Calculations on monoclinic BaCO3 (P21/m) with DFT-LDA yield a formation energy per atom of -2.6 eV per atom. In the lab, BaCO3 (witherite, Pnma) shows a formation enthalpy of -1213 kJ/mol (298 K).
Calculations on SrHfP2 (R-3m) with r2SCAN meta-GGA (remark: doubtful) yield a bulk resistivity at room temperature of 67 μΩ-cm.
Calculations on monoclinic ordered Hf2AlSi0.5Ge1.5 (Cm) with PET-OMAD-S (machine-learned potential) yield an average volume per atom of 17 Å3/atom.
With HISS, we obtain for hexagonal GaBr2I (P6_3/mmc) an average volume per atom of 43 Å3/atom.